DFT results

brookite TiO₂(100) (Pbca, free-standing slab, 6 cation layers), planes indexed using lattice constants 9.2, 5.4, 5.1 Å, after adsorption of 1 H₂O on each face of the 28 Å² cell; r²SCAN+rVV10 (remark: not checked against measurements; these methods wrongly put other TiO2 phases below rutile); energy relative to bulk rutile (P42/mnm) and isolated H₂O at 0 K: 135.3 meV per cation; E_bulk(parent crystal) − E_bulk(rutile, P42/mnm): -15.8 meV per cation
a free-standing (101) film of 6 cation layers cut from rutile (P42/mnm) GeO2, 2×1 cell, with 2 H2O taken up on each face per 46 Å² cell; PBEsol on r²SCAN+rVV10 geometries (remark: not checked against measurements); energy relative to bulk rutile (P42/mnm) and isolated H₂O at 0 K: 99.9 meV per cation